Calculated properties

At the DFT (r2SCAN) level, YRh6Si4 (#187) shows a net magnetic moment of 0.00 μB/atom.